Computed values

compound, symmetry, method, remark, energy of mixing from VMnAl2 and NbMnAl2 in the F-43m structure [meV/atom]
orthorhombic NbV2Mn3Al6, Imm2, LAK, doubtful: it includes the strain energy of another functional's geometry, 5.414